{"formula": "Zn5Pd6Mn", "sg": "Cmmm", "xc": "Meep, on r²SCAN", "contrast of the mask's dense lines [%]": 95.6, "mask's difference in best focus between two pitches [nm]": 8.6}
{"formula": "Cd3BeTe4", "sg": "I-42m", "case": "carriers: holes, per-atom: 0.1", "xc": "r2SCAN", "superconducting temperature with 0.1 holes per atom in r2SCAN [K]": 0.0, "superconducting temperature by anisotropic theory with 0.1 holes per atom in r2SCAN [K]": 0.0, "electron-phonon coupling λ with 0.1 holes per atom in r2SCAN": 0.34, "logarithmic mean energy of the phonons that couple with 0.1 holes per atom in r2SCAN [meV]": 8.8}